Calculated properties

GaCl3 adsorbed on Ir(111), with a quarter layer of O in fcc hollows (2×2) (coverage 0.98 per nm², intact) was studied in r2SCAN+rVV10 (remark: at best metastable, as a reacted form is lower in r2SCAN+rVV10), where its deformation energy of the surface equals 0.25 eV, its deformation energy of the adsorbate equals 0.63 eV, its interaction energy of the deformed adsorbate and surface equals -2.79 eV, its nonlocal dispersion term of the adsorption energy equals -0.52 eV, its zero-point energy change on adsorption equals 0.02 eV and its highest harmonic wavenumber of the adsorbate equals 451 cm-1.
Within r2SCAN on r2SCAN+rVV10 geometries, a Cl atom (in Cl3Hf; bonded to Hf; one of 3 alike) of the adsorbed product of the step Si-H* + HfCl4 → Si-HfCl3* + HCl on Si(110), with one H on each top Si atom (coverage 0.80 per nm²) (remark: the product may have lower forms) is found to have a Bader charge of Cl (ground state) of -0.58 e, a Bader charge of Cl (with the core hole, counting its charge) of 0.10 e, an adsorbate's gain of Bader electrons with the core hole (which overstates the charge transfer) of 0.32 and a range of the initial-state Cl 2p3/2 shifts over the like atoms (highest less lowest) of 0.11 eV.
An In atom (bonded to 6 O; 2.71 Å from the defect) at interstitial H (charge +1; as a hydroxyl; nearest metals In at 2.6 Å, In at 2.7 Å, In at 2.8 Å, Ga at 2.8 Å and In at 3.0 Å) in amorphous In-Ga-Zn oxide (In:Ga:Zn = 3:1:1) was studied in r2SCAN (remark: such values missed their lab check, which had only other elements; a learned potential made the glass), where its quadrupole coupling C_Q of ¹¹⁵In equals -84 MHz and its field-gradient asymmetry η equals 0.62.
an adlayer of atomic Cl on Si-terminated Mo3Si(110) (1.35 nm² cell) was studied in optB88-vdW//rev-vdW-DF2 (remark: not checked against measurements), where its mean formation energy per adsorbate (0.7 per nm², against Cl2(g)) equals -1.95 eV, its mean formation energy per adsorbate (3.0 per nm², against Cl2(g)) equals -1.97 eV, its mean formation energy per adsorbate (4.4 per nm², against Cl2(g)) equals -1.96 eV, its mean formation energy per adsorbate (5.9 per nm², against Cl2(g)) equals -1.98 eV, its mean formation energy per adsorbate (7.4 per nm², against Cl2(g)) equals -1.95 eV and its mean formation energy per adsorbate (8.9 per nm², against Cl2(g)) equals -1.86 eV.
Within RPBE on rescaled r2SCAN geometries, a boron interstitial in hexagonal Ti in P63/mmc (lowest-energy site, B coordinated by 6 Ti, B from B2H6 with H2 released) (remark: the same calculation in r2SCAN missed its lab check on heats of solution) is found to have a solution energy (without zero-point energy) of -0.19 eV and a solution energy (with zero-point energy from r2SCAN) of -0.51 eV.
the gas-phase dissociative electron attachment e⁻ + SnMe3(CH2tBu) → SnMe3⁻ + CH2tBu was studied in ωB97M-V//ωB97X-D3(BJ) (remark: not checked against measurements), where its thermochemical threshold energy at 0 K equals 1.35 eV.
Within B2GP-PLYP-D3(BJ)//ωB97X-D3(BJ), the reaction MoCl5(AsH3)(g) + e⁻ → MoCl4(AsH3)⁻(g) + Cl(g) (remark: not checked against measurements) is found to have a thermochemical threshold energy at 0 K of -0.68 eV.
Within r2SCAN+SOC + Boltzmann transport with a constant relaxation time, hexagonal LaMgGa in P-62m (at the r2SCAN equilibrium geometry) (remark: the same calculation in r2SCAN missed its lab check on Hall coefficients for a constant mean free path; so anisotropic that a polycrystal's value can lie far from the mean) is found to have an ordinary weak-field Hall coefficient at 295 K (negative if electron-like) (field along a) of -106 ×10⁻¹⁰ m³/C, an ordinary weak-field Hall coefficient at 295 K (negative if electron-like) (field along c) of 167 ×10⁻¹⁰ m³/C and an ordinary weak-field Hall coefficient at 295 K (negative if electron-like) (averaged over directions) of -15.3 ×10⁻¹⁰ m³/C.